[LDA] SnHf₂SiO₈ (C2/m) (remark: doubtful: it includes the strain energy of another functional's geometry): E_f = -3.19 eV atom⁻¹
[AM05] silver niobium sulfide Ag₃NbS₄ (I4̄3m) (remark: doubtful: it includes the strain energy of another functional's geometry): E_f = -0.22 eV atom⁻¹
[PBEsol+D3(BJ)] K3PbSe3 (C2/m) (remark: doubtful: it includes the strain energy of another functional's geometry): E_f = -0.83 eV atom⁻¹
[r²SCAN+SOC] In3Ga2P4Sb (Cm) (remark: doubtful: it includes the strain energy of another functional's geometry): E_f = -0.36 eV atom⁻¹
[PBEsol] barium bismuth oxide Ba₂Bi₂O₅ (Ima2): E_f = -1.90 eV atom⁻¹
[PET-OMAD-S (machine-learned potential)] MoRu5 (P-62m): E_f = -0.02 eV atom⁻¹
[PBEsol] intermetallic Zr₆AuSn (Pm3̄): E_f = -0.44 eV atom⁻¹
[BEEF-vdW] intermetallic TaMoRuPt (Pmmm): E_f = -0.33 eV atom⁻¹